{"compound": "SnSi6C7", "space_group": "R3m, No. 160", "system": "uniaxial [11-20] strain of +3%, laterally clamped", "method": "PBE", "calculated minimum direct band gap [eV]": 2.361}
{"compound": "Mg2LaTaO6", "space_group": "C2/m, No. 12", "method": "r²SCAN", "calculated minimum direct band gap [eV]": 3.550}
{"compound": "Cd4Hg2SeS5", "space_group": "P3m1", "method": "revPBE+D3(BJ)", "calculated minimum direct band gap [eV]": 0.349}
{"compound": "2H-AgCoO2", "space_group": "P63/mmc", "system": "+0.75% biaxial strain in the (0001) plane", "method": "r²SCAN", "calculated minimum direct band gap [eV]": 1.342}
{"compound": "gamma-CuI", "space_group": "F-43m", "method": "GW (G0W0 from PBE)", "calculated minimum direct band gap [eV]": 1.876, "experimental value": "band gap 2.95 eV (sphalerite, 298 K, direct)"}
{"compound": "diamond (C)", "method": "WC", "calculated minimum direct band gap [eV]": 5.561, "experimental value": "smallest direct gap 7.3 eV (diamond)"}
{"compound": "GeSb2Te4", "system": "free-standing 2D crystal", "method": "PBEsol+SOC", "calculated minimum direct band gap [eV]": 0.617}
{"compound": "RbAu3PI", "space_group": "P3m1, No. 156", "method": "GW (G0W0 from PBE)", "calculated minimum direct band gap [eV]": 0.750}
{"compound": "LaTaO4", "space_group": "P-4m2, No. 115", "method": "HSE06@PBE", "calculated minimum direct band gap [eV]": 4.300}
{"compound": "InAlO3", "space_group": "R3m, No. 160", "method": "HSE06", "calculated minimum direct band gap [eV]": 4.138}
{"compound": "Sc3GaN4", "space_group": "R-3m", "method": "WC", "calculated minimum direct band gap [eV]": 1.505}
{"compound": "ordered Ag2Se0.5Te0.5", "space_group": "Pc, No. 7", "system": "P = 1.5 GPa", "method": "GLLB-SC", "calculated minimum direct band gap [eV]": 0.401}